## amorphous Ge$_{22}$S$_{78}$ (at.%)
a learned potential results
density: 2.265 g cm⁻³
number density: 33.28 atoms/nm³
⟨r⟩: 2.445

## amorphous Ge$_{15}$Sb$_{35}$Se$_{50}$ (at.%)
r2SCAN+rVV10 results
remark: a learned potential made the glass
density: 5.188 g cm⁻³
Young modulus: 23.2 GPa
⟨CN⟩: 2.75
mean bond length: 2.612 angstrom
ΔE$_f$: -0.125 eV per atom

## amorphous SiO$_2$–MgO (60 mol% SiO$_2$, 40 mol% MgO)
r2SCAN+rVV10 results
remark: a learned potential made the glass
density: 2.657 g cm⁻³
Young modulus: 86.0 GPa
average cation coordination number: 4.33
mean bond length: 1.805 angstrom
ΔE$_f$: -2.97 eV per atom

## amorphous Al54Ti35Nb11 oxide
r2SCAN+rVV10 results
remark: a learned potential made the glass
density: 3.677 g cm⁻³
Young modulus: 137 GPa
average cation coordination number: 5.13
mean bond length: 1.885 angstrom
ΔE$_f$: -3.18 eV per atom

## amorphous Ge42S30Te28
r2SCAN+rVV10 results
remark: a learned potential made the glass
density: 4.385 g cm⁻³
Young modulus: 25.5 GPa
⟨CN⟩: 2.83
mean bond length: 2.473 angstrom
ΔE$_f$: -0.0887 eV per atom

## amorphous In$_2$O$_3$–ZnO–SnO$_2$ (28.2 mol% In$_2$O$_3$, 52.6 mol% ZnO, 19.2 mol% SnO$_2$)
r2SCAN+rVV10 results
remark: a learned potential made the glass
density: 6.332 g cm⁻³
Young modulus: 107 GPa
average cation coordination number: 5.07
mean bond length: 2.086 angstrom
ΔE$_f$: -1.69 eV per atom

## amorphous As39Si11.5Te41.1Se8.4
a learned potential results
density: 4.730 g cm⁻³
number density: 31.13 atoms/nm³
⟨r⟩: 2.672

## amorphous Ge$_{44}$S$_{56}$ (at.%)
r2SCAN+rVV10 results
remark: a learned potential made the glass
density: 3.313 g cm⁻³
Young modulus: 28.5 GPa
⟨CN⟩: 2.83
mean bond length: 2.303 angstrom
ΔE$_f$: -0.211 eV per atom

## amorphous Si$_{0.62}$Mg$_{0.18}$Al$_{0.12}$Sr$_{0.08}$O$_{1.26}$N$_{0.28}$
r2SCAN+rVV10 results
remark: a learned potential made the glass
density: 2.850 g cm⁻³
Young modulus: 99.8 GPa
average cation coordination number: 4.34
mean bond length: 1.860 angstrom
ΔE$_f$: -2.67 eV per atom

## amorphous Si$_{0.8}$B$_{0.2}$O$_{0.58}$N$_{0.88}$
r2SCAN+rVV10 results
remark: a learned potential made the glass
density: 2.672 g cm⁻³
Young modulus: 163 GPa
average cation coordination number: 3.80
mean bond length: 1.660 angstrom
ΔE$_f$: -1.67 eV per atom

## amorphous Hf52Zr33Y15 oxide
r2SCAN+rVV10 results
remark: a learned potential made the glass
density: 7.438 g cm⁻³
Young modulus: 135 GPa
average cation coordination number: 6.39
mean bond length: 2.150 angstrom
ΔE$_f$: -3.72 eV per atom

## amorphous Ta$_2$O$_5$–BaO–Bi$_2$O$_3$ (56.2 mol% Ta$_2$O$_5$, 34.7 mol% BaO, 9.1 mol% Bi$_2$O$_3$)
r2SCAN+rVV10 results
remark: a learned potential made the glass
density: 7.438 g cm⁻³
Young modulus: 68.0 GPa
average cation coordination number: 6.30
mean bond length: 2.250 angstrom
ΔE$_f$: -2.99 eV per atom

## amorphous Ga19As10S71
r2SCAN+rVV10 results
remark: a learned potential made the glass
density: 2.879 g cm⁻³
Young modulus: 20.8 GPa
⟨CN⟩: 2.61
mean bond length: 2.243 angstrom
ΔE$_f$: -0.276 eV per atom

## amorphous Nb54Ta37Si9 oxide
r2SCAN+rVV10 results
remark: a learned potential made the glass
density: 5.115 g cm⁻³
Young modulus: 70.4 GPa
average cation coordination number: 5.34
mean bond length: 1.921 angstrom
ΔE$_f$: -2.90 eV per atom

## amorphous ZrO$_2$–TiO$_2$–HfO$_2$ (73 mol% ZrO$_2$, 17 mol% TiO$_2$, 10 mol% HfO$_2$)
r2SCAN+rVV10 results
remark: a learned potential made the glass
density: 5.782 g cm⁻³
Young modulus: 150 GPa
average cation coordination number: 6.54
mean bond length: 2.111 angstrom
ΔE$_f$: -3.62 eV per atom

## amorphous Se$_{80}$Ge$_{20}$
r2SCAN+rVV10 results
remark: a learned potential made the glass
density: 4.139 g cm⁻³
Young modulus: 12.5 GPa
⟨CN⟩: 2.40
mean bond length: 2.374 angstrom
ΔE$_f$: -0.0954 eV per atom

## amorphous Si$_{0.7}$Al$_{0.3}$O$_{0.52}$N$_{0.89}$
r2SCAN+rVV10 results
remark: a learned potential made the glass
density: 3.002 g cm⁻³
Young modulus: 204 GPa
average cation coordination number: 4.07
mean bond length: 1.755 angstrom
ΔE$_f$: -1.78 eV per atom

## amorphous La75Si25 oxide
r2SCAN+rVV10 results
remark: a learned potential made the glass
density: 5.579 g cm⁻³
Young modulus: 78.8 GPa
average cation coordination number: 6.17
mean bond length: 2.353 angstrom
ΔE$_f$: -3.58 eV per atom

## amorphous As15Se50Te35
r2SCAN+rVV10 results
remark: a learned potential made the glass
density: 4.979 g cm⁻³
Young modulus: 15.9 GPa
⟨CN⟩: 2.25
mean bond length: 2.562 angstrom
ΔE$_f$: 0.0581 eV per atom

## amorphous Ge$_{31}$Sb$_{36}$Se$_{33}$ (at.%)
r2SCAN+rVV10 results
remark: a learned potential made the glass
density: 5.348 g cm⁻³
Young modulus: 31.7 GPa
⟨CN⟩: 3.08
mean bond length: 2.628 angstrom
ΔE$_f$: -0.0217 eV per atom

## amorphous HfO$_2$–TiO$_2$–Nb$_2$O$_5$–GeO$_2$ (60.4 mol% HfO$_2$, 30.2 mol% TiO$_2$, 4.2 mol% Nb$_2$O$_5$, 5.2 mol% GeO$_2$)
r2SCAN+rVV10 results
remark: a learned potential made the glass
density: 7.316 g cm⁻³
Young modulus: 140 GPa
average cation coordination number: 6.19
mean bond length: 2.049 angstrom
ΔE$_f$: -3.43 eV per atom

## amorphous Ni84Ta16
r²SCAN results
remark: a learned potential made the glass
density: 11.11 g cm⁻³
⟨CN⟩: 12.1
mean bond length: 2.533 angstrom
ΔE$_f$: -0.0629 eV per atom

## amorphous In$_{17}$Ge$_{15}$Se$_{68}$ (at.%)
r2SCAN+rVV10 results
remark: a learned potential made the glass
density: 4.774 g cm⁻³
Young modulus: 23.2 GPa
mean bond length: 2.531 angstrom
ΔE$_f$: -0.320 eV per atom

## amorphous SiO$_2$–Al$_2$O$_3$–B$_2$O$_3$ (68.4 mol% SiO$_2$, 18.4 mol% Al$_2$O$_3$, 13.2 mol% B$_2$O$_3$)
r2SCAN+rVV10 results
remark: a learned potential made the glass
density: 2.403 g cm⁻³
Young modulus: 72.5 GPa
average cation coordination number: 3.90
mean bond length: 1.631 angstrom
ΔE$_f$: -2.92 eV per atom